| crystal | symmetry | system | theory | remark | result |
|---|---|---|---|---|---|
| non-crystalline In–Ga–Zn oxide with [In]:[Ga]:[Zn] = 2:2:1 | - | O atom (bonded to 2 In and 2 Ga at 1.88 to 2.54 Å), defect-free, quenched sample 8 | LAK on r²SCAN geometries | such values missed their lab check; a learned potential made the glass | ¹⁷O quadrupole coupling constant (C_Q) 4.02 MHz |
| one Ar atom on free-standing monolayer 1H-MoS2 with one Mo vacancy | - | at the transition state for passing through | r²SCAN+rVV10 | - | largest sheet-atom displacement 0.43 Å; sheet deformation energy 1.72 eV; total spin moment Ms 0.00 μ_B |
| gaseous GeMe3(dmae) | - | name: (2-dimethylaminoethoxy)trimethylgermane | B2GP-PLYP-D3(BJ)//ωB97X-D3(BJ) | not checked against measurements | IE_v 8.31 eV; ionization energy (adiabatic) 7.19 eV |
| non-crystalline In–Ga–Zn oxide with [In]:[Ga]:[Zn] = 3:2:1 | - | metal with the most spin at an O vacancy (charge +1) | LAK on r²SCAN geometries | not checked against measurements; a learned potential made the glass; the isotropic part lacks core polarization; such forms are almost never the stable ones; some sites may ionize in a larger cell | isotropic ⁶⁹Ga hyperfine coupling (mean over 9 sites where that is Ga) 1749 MHz; isotropic ⁶⁹Ga hyperfine coupling (lowest of 9 sites where that is Ga) 744 MHz; isotropic ⁶⁹Ga hyperfine coupling (highest of 9 sites where that is Ga) 3286 MHz; scatter (1σ) of the isotropic ⁶⁹Ga hyperfine coupling (over 9 sites where that is Ga) 826 MHz |
| pair of neutral Na and P atoms in vacuum | - | lowest electronic state found, relative to the separate atoms | scalar-relativistic CCSD(T) | not checked against measurements | pair potential V(r) at r = 2.4 Å -1.005 eV |
| fcc Cu(111) / 4 atomic planes of CsCl-type NiAl(110) / fcc Cu(111) junction | - | listed from the bottom up, matched at 16:8:16 surface cells, strained by up to 3.3%, each crystal's close-packed rows turned from the last one's by 10° then 10°, the two leads aligned | r2SCAN | an idealized interface | interlayer separation, NiAl to upper copper 2.17 Å; minimum Al-Cu distance at the interface between the NiAl and the upper Cu 2.37 Å; minimum Ni-Cu distance at the interface between the NiAl and the upper Cu 2.38 Å |
| breakup of adsorbed Al(N(CH3)2)F into surface-bound AlF and N(CH3)2 fragments on the Al/Co-terminated (110) face of CoAl | - | - | rev-vdW-DF2 | this method puts whole depositions too far uphill | ΔrE for separately adsorbed species 0.15 eV |
| non-crystalline In–Ga–Zn oxide with [In]:[Ga]:[Zn] = 1:3:6 | - | Zn atom (neighbours O at 1.87, 1.96 and 1.98 Å; H at 1.77 Å; nearest metal Zn at 2.91 Å; 1.72 Å from the defect) at an O vacancy holding one H (charge +1; as H on metal; the missing O was bonded to 1 Ga and 3 Zn; nearest metals Zn at 1.7 Å, Zn at 1.9 Å, Zn at 2.2 Å, Ga at 2.9 Å and Zn at 2.9 Å) | r2SCAN | such values missed their lab check; a learned potential made the glass | C_Q (e²qQ/h) of ⁶⁷Zn -18.4 MHz; EFG asymmetry parameter η 0.28 |
| gas-phase reaction Al(CH3CH(CH2)CH3)2F → AlF + CH3CH(CH3)CH2CH2CH(CH3)CH3 | - | - | rev-vdW-DF2//PBE0-D3(BJ) | not checked against measurements | molar enthalpy of reaction at 298 K 64.7 kJ/mol |
| the gas-phase dissociation SnH3(OSiMe3)⁺ → SnH3 + OSiMe3⁺ (rearranged) | - | - | ωB97M-V//ωB97X-D3(BJ) | not checked against measurements | D(0 K) 1.11 eV |
| non-crystalline In–Ga–Zn oxide with [In]:[Ga]:[Zn] = 2:1:2 | - | Ga atom (neighbours O at 1.84, 1.87 and 1.88 Å; nearest metal In at 3.03 Å; 1.68 Å from the defect) with the most spin in its sphere at an O vacancy (charge +1; the missing O was bonded to 2 Ga and 1 Zn; nearest metals Ga at 1.7 Å, Zn at 2.0 Å, Ga at 2.3 Å, Zn at 3.0 Å and In at 3.1 Å) | HSE06 on r²SCAN geometries | not checked against measurements; a learned potential made the glass; it may ionize in a larger cell; this method's Ga and In couplings were 30 to 70% too small in two measured radicals; the isotropic part lacks core polarization; this form is never the stable one in HSE06 | ⁶⁹Ga isotropic hyperfine coupling constant 2198 MHz; smallest-magnitude principal value of the ⁶⁹Ga hyperfine tensor 2131 MHz; intermediate-magnitude principal component of the gallium-69 hyperfine interaction 2134 MHz; ⁶⁹Ga hyperfine principal value (largest in magnitude) 2329 MHz |
| AlH2I on Al/Ir-terminated IrAl(110) | - | - | r²SCAN+rVV10//rev-vdW-DF2 | the same calculation in rev-vdW-DF2 missed its lab check on binding energies; a bond is so stretched that an adsorbate may be little more than its pieces | harmonic Gibbs free energy of adsorption at 10 Pa and 200 °C -2.97 eV; harmonic Gibbs free energy of adsorption at 10 Pa and 300 °C -2.71 eV; harmonic Gibbs free energy of adsorption at 10 Pa and 400 °C -2.45 eV |
| I-transfer step from adsorbed WO2I2 to the W(110) surface, WO2I2* → WO2I* + I* | - | - | harmonic transition-state theory on rev-vdW-DF2 | this method missed its lab check on barriers | log10 of the forward rate constant in s⁻¹ at 200 °C 10.6; log10 of the forward rate constant in s⁻¹ at 300 °C 10.9; log10 of the forward rate constant in s⁻¹ at 400 °C 11.2; log10 kb (s⁻¹ per site, unit coverages) at 300 °C 10.5; log10 of the probability of reaction per surface impingement from the gas at 300 °C 0.0 |
| gaseous PdF3 | - | name: palladium trifluoride | ωB97M-V//ωB97X-D3(BJ) | - | Pd 4d character of the added electron's orbital in the geometry-optimised anion 66 %; F 2p character of the added electron's orbital in the geometry-optimised anion 32 %; rms radius of the added electron's orbital at the anion equilibrium geometry 1.3 Å |
| the gas-phase dissociative ionization e⁻ + Nb(NtBu)H3 → Nb(NtBu)H2 + H⁺ + 2 e⁻ | - | - | ωB97M-V//ωB97X-D3(BJ) | not checked against measurements | 0 K thermochemical limit for the reaction 16.47 eV |
| non-crystalline In–Ga–Zn oxide with [In]:[Ga]:[Zn] = 2:3:1 | - | O atom (bonded to 1 In, 1 Ga and 2 Zn; 3.74 Å from the defect) at an O vacancy holding two H (charge 0; as two H on metals; the missing O was bonded to 1 In and 2 Ga; nearest metals Ga at 1.8 Å, In at 2.1 Å, Ga at 2.5 Å, Zn at 3.3 Å and Ga at 3.4 Å) | r2SCAN | not checked against measurements; a learned potential made the glass; with the core hole its sign may differ | O 1s BE shift (initial state only) vs. mean O BE of the defect-free film 0.21 eV; initial-state ΔBE(O 1s) vs. the same atom without the defect 0.01 eV |
| free-standing monolayer 1H-MoS2 with one S vacancy in the upper face | - | in a periodic sheet of 80 atoms | HSE06-D3(BJ) on r²SCAN+rVV10 geometries | - | computed gap between the filled and empty levels at Γ 1.72 eV |
| bare (110) face of molybdenum | - | reaction MoOCl4 → MoCl4* + O* at a full inhibitor layer of butanal (bound by butanal → C4H7O* + ½ H2; 5.9 per nm²), 1.54 nm² cell | rev-vdW-DF2//r²SCAN+rVV10 | not checked against measurements; a product has no bond to the surface, and might desorb | energy change of reaction from isolated reactants to adsorbed products -1.29 eV |
| Ti(N(CH3)2)2Cp adsorbed on Si-terminated C49-TiSi2(021) (axes a < c < b) | - | - | rev-vdW-DF2 | some starts fell apart, so it may be short-lived | C–C bond distance in the adsorbate 1.42 Å |
| titanium rhodium silicide TiRhSi | Pnma | r2SCAN structure, axes b < a < c | r²SCAN + Boltzmann transport with a constant mean free path | this method missed its lab check; a component's sign depends on the scattering that is assumed; the bands' parts of the mean Hall coefficient nearly cancel, so unequal scattering could change even its sign | weak-field ordinary Hall coefficient at 295 K with the magnetic field along the a axis -0.828 ×10⁻¹⁰ m³/C; ordinary Hall coefficient for B ∥ b and ωcτ ≪ 1 at 295 K (RH < 0 for electrons) 2.23 ×10⁻¹⁰ m³/C; ordinary Hall coefficient R0 in the low-field limit (T = 295 K, H ∥ c, negative for electrons) 0.769 ×10⁻¹⁰ m³/C; ordinary Hall coefficient R0 in the weak-field limit at 295 K, averaged over directions (negative for electron-like carriers) 0.724 ×10⁻¹⁰ m³/C |
| bare Mo(110) versus methylated amorphous SiO2 (a model of SiOCH), with 2.8 Si-CH3 and 1.4 OH per nm² | - | initial uptake of Mo(C6H6)2 with no inhibitor, precursor at 10 Pa | transition-state theory on r²SCAN+rVV10 (no better than guessing on published processes) | this method missed its lab check on sticking probabilities; first steps on ideal surfaces, not a film's selectivity; one patch of a glass that a learned potential made; the slab may have a lower form; this approach missed its lab check on selectivity; uptake on Mo(110) may be too high; uptake on SiOCH may be too low | log10 uptake rate on Mo(110) minus log10 uptake rate on SiOCH at 150 °C 13.5 |
| one Cu atom on free-standing graphene with a single C vacancy, at 4% biaxial tension | - | - | r²SCAN+rVV10 | not checked against measurements; leaving the opening costs more | permeation barrier across the sheet, referenced to the landing site 0.53 eV |
| wurtzite-type GaN with lutetium substituted on 16.7% of the cation sites | - | (0001) film at +2% biaxial strain, one quasi-random Ga40Lu8N48 cell | r2SCAN | not checked against measurements | low-frequency dielectric constant for E ⊥ c, clamped cell 10.73; ε33^S (static) 12.52 |
| pair of neutral Na and Ba atoms in vacuum | - | lowest electronic state found, relative to the separate atoms | scalar-relativistic CCSD(T) | not checked against measurements; less sure, as one determinant describes the pair poorly | pair potential V(r) at r = 2 Å 5.049 eV; pair potential V(r) at r = 2.2 Å 3.125 eV; pair potential V(r) at r = 2.4 Å 2.059 eV; pair potential V(r) at r = 2.6 Å 1.416 eV |
| free-standing ZrO2 slab (parent phase: polar orthorhombic Pca21, orientation: (001), cation layers: 2) | - | polar axis c, with 2 H2O taken up on each face per 27 Å² cell, faces named by its polarization as cut | r²SCAN+rVV10 | not checked against measurements; the film left that phase as it relaxed, and what it became depends on the search | avg. cation Bader charge, cation layer no. 1 from positive polar face 2.71 e; avg. cation Bader charge, cation layer no. 2 from positive polar face 2.71 e |
| bixbyite In2O3 | Ia-3 | Nb on In's site, C2-symmetric In site, charge +2, no free-carrier scattering, 1e20 defects/cm³ | PBEsol (partly with r²SCAN force constants) + T-matrix and Boltzmann transport | the same calculation in r2SCAN missed its lab check on dopants that give free carriers | average phonon-defect relaxation rate 1/τ at 0.5 THz, mass mismatch only 0.00062 ns⁻¹; average phonon-defect relaxation rate 1/τ at 1 THz, mass mismatch only 0.0099 ns⁻¹; average phonon-defect relaxation rate 1/τ at 1.5 THz, mass mismatch only 0.052 ns⁻¹; average phonon-defect relaxation rate 1/τ at 2 THz, mass mismatch only 0.18 ns⁻¹; average phonon-defect relaxation rate 1/τ at 3 THz, mass mismatch only 1.3 ns⁻¹; average phonon-defect relaxation rate 1/τ at 4 THz, mass mismatch only 4.4 ns⁻¹ |
| β-Si3N4(0001) slab terminated by 6.0 NH2 and 6.0 NH per square nanometer of surface | - | C atom (in C5HF6O2, which has no bond to the surface; bonded to 3 F and C; one of 2 alike) of reacted hexafluoroacetylacetone (enol) (split into C5HF6O2 (with no bond to the surface) and H (on N)), coverage 0.67 per nm² | PBEsol ΔSCF on r²SCAN+rVV10 geometries | not checked against measurements; other products may be lower | C 1s binding energy shift relative to gas-phase Hhfac (C bonded to 3 F and C, at 1.32, 1.34, 1.35 and 1.54 Å from its heavy neighbors) -2.78 eV |
| reaction SiH4* → SiH3* + H* on Ni-terminated δ-Ni2Si(100) (axes b < a < c) precovered with 1.9 (EtCp) per nm² | - | 1.57 nm² cell | RPBE//rev-vdW-DF2 | the top lies below the separated reactants or products | reverse activation barrier from the separately adsorbed products -0.36 eV; transition-state energy referenced to the vapor-phase reactant -0.48 eV |
| Σ3 (22-1)/(001)[1-10] asymmetric tilt grain boundary in fcc Au | - | - | r2SCAN | not checked against measurements | work of separation per unit area 1.69 J m-2 |
| gas-phase dissociation Ru(EtCp)Et(CO) → Ru(EtCp)(CO) + C2H5 | - | - | PBE0-D3(BJ)//ωB97X-D3(BJ) | not checked against measurements | bond cleavage energy at 0 K 2.90 eV |
| non-crystalline In–Ga–Zn oxide with [In]:[Ga]:[Zn] = 2:1:1 | - | O atom (bonded to 2 In and 2 Zn; 3.87 Å from the defect) at interstitial H (charge +1; as a hydroxyl; nearest metals Zn at 2.4 Å, In at 2.6 Å, Zn at 2.6 Å, Ga at 2.7 Å and In at 2.8 Å) | HSE06 on r²SCAN geometries | such values missed their lab check; a learned potential made the glass; includes a lasting rearrangement of the glass | ¹⁷O quadrupole coupling constant (C_Q) 3.70 MHz |
| a-Al2O3 (7.2 OH/nm²) | - | intact adsorbed tBuOH, coverage 0.90 per nm² | r²SCAN on r²SCAN+rVV10 geometries | one small patch, and a learned potential made the glass; the surface is metastable, as it has a lower form | vacuum-level shift upon adsorption (vs. the adsorbate-free surface) -0.87 eV |